| Formula | Space group | Method | Result |
|---|---|---|---|
| ScTi$_{4}$Co$_{3}$Pd$_{12}$(10-11) slab | R3m | GGA-PBEsol | surface energy 2.13 J/m² |
| wolframite-type InVO4 | P2/c | r2SCANh | computed band gap 2.83 eV |
| CaIn$_{2}$Te$_{4}$ | P4/nbm | r2SCAN+rVV10 | net moment 0.00 μB per atom |
| Pr$_{2}$RhPt$_{3}$ | R-3m | r²SCAN | density of Pt d states at the Fermi level 0.47 per eV per Pt atom |